First-principles data

- rutile germanium(IV) oxide, vanadium incorporated on the germanium sublattice: DD-RSH-CAM d<sub>min</sub>(V–O), q = +1 1.83 Å, off-center distance of the V dopant, charge state +1 0.00 Å, d<sub>min</sub>(V–O), q = 0 1.90 Å, off-center distance of the V dopant, charge state 0 0.00 Å, d<sub>min</sub>(V–O), q = -1 1.98 Å, off-center distance of the V dopant, charge state -1 0.00 Å
- ferroelectric LiNbO3 (space group R3c), vanadium (V, which isn't a vacancy) on Nb's site: DFT-r2SCAN d<sub>min</sub>(V–O), q = +4 1.66 Å, off-center distance of the V dopant, charge state +4 0.68 Å, d<sub>min</sub>(V–O), q = +3 1.69 Å, off-center distance of the V dopant, charge state +3 0.45 Å, d<sub>min</sub>(V–O), q = +2 1.70 Å, off-center distance of the V dopant, charge state +2 0.34 Å